Simulation summary

compound; space group; method; difference between the direct and fundamental band gaps (HSE06+SOC) [eV]; HSE06 band gap reduction due to spin-orbit coupling [eV]
La4Bi2MgO4; #64; HSE06 with spin-orbit coupling; 0.05; 0.56
B14As3P11; #156; HSE06 with spin-orbit coupling; 1.70; 0.07
KPb2BiSe4; C2/m; HSE06 with spin-orbit coupling; 0.14; 0.60
K2PdS; #63; HSE06 with spin-orbit coupling; 0.00; 0.01
CaSc2Te4; #10; HSE06 with spin-orbit coupling; 0.00; 0.31
CaCu2SiSe4; I-42m; HSE06 with spin-orbit coupling; 0.16; 0.00
zinc-blende BP; #216; HSE06 with spin-orbit coupling; 2.36; 0.02
Th3Sc3Zr4Pt7Au3Pb7Sn3; R3m; HSE06 with spin-orbit coupling; 0.38; 0.22
Hg2CdSe3; #9; HSE06 with spin-orbit coupling; 0.00; 0.12
Bi3SbS6; #166; HSE06 with spin-orbit coupling; 0.00; 0.56
In2SeS2; R-3m; HSE06 with spin-orbit coupling; 0.34; 0.02
CuBe2GaTe4; #121; HSE06 with spin-orbit coupling; 0.72; 0.26